Calculated properties

Formula, Symmetry, System, Theory, Remark, Formation energy [eV per atom], observed
Nb₂Si₃C₃Sn₂, "P3m1, No. 156", -, LDA, doubtful: it includes the strain energy of another functional's geometry, 0.4, -
Co₃Al, "P3̄m1, No. 164", -, r²SCAN, not the ground state; doubtful: it includes the strain energy of another functional's geometry, -0.1, -
zinc-blende GeC, -, -, PBE, -, 0.4, -
RuWO₅, "I4mm, No. 107", -, PBEsol, -, -1.4, -
TiSiO₄, "Pmma, No. 51", -, SevenNet-l3i5 (machine-learned potential), -, -2.9, -
IrPt₂NiSi₄, "Pm, No. 6", -, PBEsol, -, -0.7, -
Mg₄InSb, "R3̄m, No. 166", -, PET-OMAD-S (machine-learned potential), -, -0.2, -
Pb₂SnTi₃O₉, "P4/mmm, No. 123", -, PBE, doubtful: it includes the strain energy of another functional's geometry, -2.4, -
SbNiO₂F₂, "C2/c, No. 15", -, PBE+U, -, -1.9, -
IrCo₇, "Fmmm, No. 69", -, rev-vdW-DF2, doubtful: it includes the strain energy of another functional's geometry, 0.0, -
TiMoNb2Co8, P3m1, -, SevenNet-0 (machine-learned potential), -, -0.2, -
MgGeP₂, "Pna2₁, No. 33", -, PET-OMat-S+D3(BJ) (machine-learned potential), -, -0.3, -
ordered InGa₀.₅Al₀.₅O₃, "P6̄m2, No. 187", -, PBEsol, -, -2.1, -
YCu₃Te₃, "R3̄, No. 148", -, PBE, doubtful: it includes the strain energy of another functional's geometry, -0.5, -
TiCoAl₂, "Fm3̄m, No. 225", -, PBE, -, -0.3, -
BaNi₂As₂O₈, "R3̄, No. 148", -, PW91, doubtful: it includes the strain energy of another functional's geometry, -1.4, -
MoSeTe, "P6̄m2, No. 187", "ordered, space group P6̄m2, 7% unlike pairs", LDA, doubtful: it includes the strain energy of another functional's geometry, -0.5, -
ordered TiGe₀.₅Si₀.₅O₄, "C2/m, No. 12", -, r²SCAN, -, -2.8, -
ZnGe₂HfO₅, "P3m1, No. 156", -, rev-vdW-DF2, -, -1.9, -
Ta2O5, Pmm2, -, LDA, -, -3.3, Ta2O5 (phase not stated): formation enthalpy = -2100 kJ/mol (298 K)
Pt₂AuSn, "Fm3̄m, No. 225", -, AM05, doubtful: it includes the strain energy of another functional's geometry, -0.2, -
Pt₅SnPb, "P4/mmm, No. 123", -, vdW-DF-cx, -, -0.1, -
Cd₂SnCuO₄, "P4mm, No. 99", -, r2SCAN+D3(BJ), -, -1.0, -
Ni₃Pd₃Sn₂, "Pm, No. 6", -, PET-OMat-S (machine-learned potential), -, -0.3, -